When an excess sulfur atom in a-WN (one simulation cell, energetically preferred site, four W atoms at 2.33, 2.39, 2.46 and 2.68 Å, ZPE neglected) is calculated with PBEsol on rescaled r2SCAN geometries (remark: not checked against measurements; the glass itself settled at a site, which makes this unsure; a most stable site has a host atom moved to another place, and a lower one may have been missed; a learned potential made the glass), the incorporation energy per atom at the most stable site (triplet S2 gas reference) is -1.48 eV. We ran DD-r2SCAN on vanadium (V, which isn't a vacancy) on Si's site in Si2N2O (Cmc21) (net spin 0 μB at charge +1 and 1 μB at charge 0) and found that its offset ΔQ of the potential energy curve minima for charge states +1 and 0 is 1.34 amu^½ Å and its largest atomic displacement between the +1 and 0 charge states is 0.16 Å. When the reaction Si3H8* → SiH3SiH2* + SiH3* on Si-terminated PtSi(011) (axes b < a < c) precovered with 15.8 Si per nm² (simulation cell of 1.58 nm² in the surface plane) is calculated with harmonic transition-state theory on r2SCAN+rVV10//rev-vdW-DF2 (remark: the same calculation in rev-vdW-DF2 missed its lab check on clean surfaces' barriers; the search may have missed a lower arrangement of the layer), the log10(kf/s⁻¹) at 200 °C is 0.5, the log10(kf/s⁻¹) at 300 °C is 2.6, the log10(kf/s⁻¹) at 400 °C is 4.0 and the log10 of the reaction probability per gas-surface collision at 300 °C is -9.4. When Fe migration by the vacancy mechanism in OsAl (Pm-3m) (on Al's site, paired with a vacancy of Al) is calculated with PBEsol on r2SCAN geometries (remark: not checked against measurements; in the lowest pair an atom of Os has filled the Al vacancy and left its own site empty), the Eb(solute–vacancy), with Eb > 0 for attraction is 0.01 eV. When an O atom (bonded to 1 In, 1 Ga and 1 Zn; 2.98 Å from the defect) at interstitial H (charge -1; as H on metal; nearest metals Ga at 1.6 Å, In at 2.2 Å, Zn at 2.6 Å, Zn at 2.7 Å and Ga at 3.6 Å) in In-Ga-Zn oxide (amorphous, 1:1:2 metal atomic ratio) is calculated with r2SCAN (remark: not checked against measurements; a learned potential made the glass; usually not the lowest form at this charge; includes a lasting rearrangement of the glass; without the cell's charged background, about 0.2 eV higher per unit of positive charge; with the core hole its sign may differ), the initial-state ΔBE(O 1s) vs. the O mean in the defect-free film is 0.03 eV and the O 1s binding energy shift in the initial-state approximation, relative to the same atom without the defect is 0.12 eV. We ran PBE0-D3(BJ) on r2SCAN+rVV10 geometries on the reaction B-O + H2 → B-H + H-O of one molecule with one B-O bond in borosilicate glass with four B to 15 Si (modelled as Si30B8O72) (at one 1.37 Å bond picked for a low transition state, with the attacked B bonded to 3 O, and the leaving O to 1 B and 1 Si at an angle of 124° to the bond) (remark: the glass is a bond-switching model) and found that its theoretical zone-centre energy gap of the cell prior to the molecule's arrival is 8.24 eV, its theoretical supercell band gap at Γ with the unreacted molecule nearby is 8.30 eV, its theoretical transition-state band gap at Γ is 8.04 eV and its theoretical band gap Eg of the simulation cell (Γ point, product) is 8.06 eV. We ran LAK on r2SCAN geometries on an In atom (bonded to 5 O; to 6 O without the defect; 2.57 Å from the defect) at an O vacancy holding two H (charge 0; as two H on metals; the missing O was bonded to 3 In and 1 Zn; nearest metals In at 2.0 Å, In at 2.1 Å, Zn at 2.5 Å, In at 2.6 Å and Zn at 3.2 Å) in amorphous In-Ga-Zn oxide (In:Ga:Zn = 2:1:3) (remark: such values missed their lab check, which had only other elements; a learned potential made the glass) and found that its C_Q(¹¹⁵In) is -254 MHz. When Ti on Y's site in cubic Y2O3 (Ia-3) (charge +2, spin 1/2, on the Y site with 6 O at a mean 2.28 Å, about C1 symmetry) is calculated with HSE06, the N↑ − N↓ summed over all O atoms is 1.04 electrons, the N↑ − N↓ summed over all Ti atoms is -0.02 electrons and the N↑ − N↓ summed over all Y atoms is -0.03 electrons. We ran r2SCAN ΔSCF on r2SCAN+rVV10 geometries on a C atom (in C8H24N4Ta; bonded to 3 H and N; C-N 1.46 Å; one of 2 alike) of reacted Ta(NMe2)5 (split into C8H24N4Ta (on Al and N) and C2H6N (on Al)) on clean (10-10)-oriented AlN surface (surface coverage 0.59 nm⁻²) (remark: its lab check passed, but had no case like this; other products may be lower) and found that its C 1s binding energy (referenced to the vacuum level of the adsorbate-free surface, calibrated to one measured line) is 292.12 eV. We ran r2SCAN on O trapped at a vacancy of Ti in Ti2AlN (P6_3/mmc) (O with 3 Al and 1 Ti neighbors) (remark: not checked against measurements) and found that its interstitial O–vacancy binding energy without zero-point correction (positive = attractive) is 0.20 eV and its E_bind(O_i–vacancy) incl. ZPE (attraction positive) is 0.19 eV. We ran LC-ωPBE-D3(BJ)/SMD//B3LYP-D4 on the aqueous cleavage of the Si-O bond of Si(CH3)(OH)2-OSiH3 (a cluster model of a low-k organosilicate) by HF (4 further explicit waters, etchant at 1 mol/L, associative path) (remark: this method missed its lab check; in ωB97M-V/SMD it lies below a neighboring minimum, so is no barrier from that side) and found that its ΔG of TS2 vs. separated reactants (H transfer, 25 °C) is 55.2 kJ/mol and its G_rel of the 3rd TS (Si-O bond-breaking step, T = 25 °C, zero at isolated reactants) is 55.1 kJ/mol. When the wet-etch step in which aqueous HF2⁻ breaks the Si-H bond of the silicon model cluster Si(SiH3)3-H (associative attack at 1 molar etchant, with 4 more water molecules included explicitly) is calculated with ωB97M-V/SMD//B3LYP-D4 (remark: this method missed its lab check), the reactant-complex free energy at 25 °C, referenced to the free reactants is 28.5 kJ/mol, the Gibbs free energy of the first transition state (Si-F bond formation and 2 H transfers) relative to the separated reactants at 25 °C is 70.8 kJ/mol, the Gibbs free energy of the intermediate (adduct) relative to the separated reactants at 25 °C is 65.0 kJ/mol, the Gibbs free energy ΔG at 25 °C of the second transition state, in which the Si–H bond breaks and hydrogen is transferred, referenced to infinitely separated reactants is 87.8 kJ/mol and the Gibbs free energy change from the separated reactants to the product complex at 25 °C is -31.2 kJ/mol. We ran HSE06 on r2SCAN geometries on an O atom (bonded to 1 In, 1 Ga and 1 Zn; 2.82 Å from the defect) at an O vacancy (charge +2; the missing O was bonded to 1 In and 2 Ga; nearest metals Ga at 2.6 Å, In at 2.6 Å, Ga at 2.8 Å, Ga at 3.0 Å and Ga at 3.2 Å) in In-Ga-Zn oxide (amorphous, 1:4:1 metal atomic ratio) (remark: such values missed their lab check; a learned potential made the glass) and found that its NQCC C_Q for ¹⁷O is 6.44 MHz. When adsorbed HCN on Si-terminated NbSi2(10-12) carrying 3.9 pre-adsorbed Cl per nm² (simulation cell of 1.53 nm² in the surface plane) is calculated with rev-vdW-DF2 (remark: this method missed its lab check on clean surfaces), the energy of adsorption (negative = exothermic) is -2.14 eV and the weakening of adsorption relative to the clean surface (positive if weaker) is 0.04 eV. We ran harmonic transition-state theory on rev-vdW-DF2 on the reaction NiCp(NO)* → Ni(cyclo[CCHCHCHCH])(NO)* + H* on Si-terminated NiSi2(111) precovered with 2.6 N(CH3)2 per nm² (1.15 nm² cell) (remark: this method missed its lab check on clean surfaces' barriers; the barrier may be too low, as DFT didn't follow the whole path; may be too fast, as any rise to the separated fragments isn't counted) and found that its log10(kf/s⁻¹) at 200 °C is -0.6, its log10(kf/s⁻¹) at 300 °C is 1.7, its log10(kf/s⁻¹) at 400 °C is 3.3 and its log10 of the reactive sticking coefficient at 300 °C, neglecting site blocking by the layer is -5.3. When intermediate 2 of the aqueous SiF3-NHSiF3 + OH⁻ reaction (silicon nitride cluster model, Si–N cleavage) (3 further explicit waters, etchant at 1 mol/L, associative path; at this point: adduct) is calculated with ωB97M-V/SMD//B3LYP-D4, the Wiberg bond order between the central Si and the leaving N is 0.59, the charge of the central Si in Knizia's intrinsic atomic orbital scheme is 1.92 e and the leaving N atom charge (IAO) is -1.22 e.